{"compound": "BaLa₂Th(BO₃)₄", "space_group": "P1̄, no. 2", "method": "r2SCAN", "formation enthalpy [eV per atom]": -3.28}
{"compound": "LiRhBi", "space_group": "P63/mmc", "method": "r2SCAN", "formation enthalpy [eV per atom]": -0.30}